Simulation summary

RuAl in Pm-3m, dissolved Cd, rich limits set by the pure elements or spontaneous vacancies, ignoring other compounds by DFT-r2SCAN (remark: this method missed its lab check; this route is in doubt) → equilibrium activation energy of diffusion by Ru vacancies, from its most stable site (Ru-rich) 3.89 eV, equilibrium activation energy of diffusion by Al vacancies, from its most stable site (Ru-rich) 6.20 eV, equilibrium activation energy of diffusion by Ru vacancies, from its most stable site (Al-rich) 2.47 eV, equilibrium activation energy of diffusion by Al vacancies, from its most stable site (Al-rich) 10.48 eV
Ru2Al3 in I4/mmm, dissolved Zr, rich limits set by the pure elements or spontaneous vacancies, ignoring other compounds by RPBE on r2SCAN geometries (remark: the same calculation in r2SCAN missed its lab check; this route is in doubt) → equilibrium activation energy of diffusion by Ru vacancies, from its most stable site (Ru-rich) 7.55 eV, equilibrium activation energy of diffusion by Al vacancies, from its most stable site (Ru-rich) 3.02 eV, equilibrium activation energy of diffusion by Ru vacancies, from its most stable site (Al-rich) 3.21 eV, equilibrium activation energy of diffusion by Al vacancies, from its most stable site (Al-rich) 4.29 eV
RuTi in Pm-3m, dissolved Y, rich limits set by the pure elements or spontaneous vacancies, ignoring other compounds by PBEsol on r2SCAN geometries (remark: the same calculation in r2SCAN missed its lab check; may not be converged with the cell's size; this route is in doubt) → equilibrium activation energy of diffusion by Ru vacancies, from its most stable site (Ru-rich) 10.02 eV, equilibrium activation energy of diffusion by Ru vacancies, from its most stable site (Ti-rich) 5.49 eV